First-principles data

## CsRbK2Au2Sb2 [Pm], ε_biax = -1.5% in the (001) plane
LAK results
calculated bandgap: 1.35 eV

## L12 Au3Cu, +3.6% shear deformation between [110] and [001]
MS2 results
total energy per atom referenced to zero strain: 1.936 meV atom⁻¹
shearing stress (τ): 1.657 GPa

## Ba2STe [R3m]
revTPSS results
average volume per atom: 50.9 Å³ per atom

## HfFeIrTl [F-43m]
PBEsol results
DOS within ~0.2 eV of EF: 0.362 states/eV per atom
average Fermi velocity: 2.361 10⁵ m/s
Hill shear modulus: 79.55 GPa
VRH Young's modulus: 210.6 GPa
elastic constant C11: 270.7 GPa
elastic constant C12: 163.7 GPa

## AlLa2Y [P4/mmm]
optB88-vdW results
average volume per atom: 30.3 Å³ per atom

## Ta3W2Ru [P4/mmm]
r²SCAN+rVV10 results
average volume per atom: 16.3 Å³ per atom

## KAg3Se2 [P-3m1]
PBEsol results
E_form: -0.35 eV per atom

## KAgAl2S4 [I-42m]
r2SCAN results
electron effective mass m*: 0.30 m_0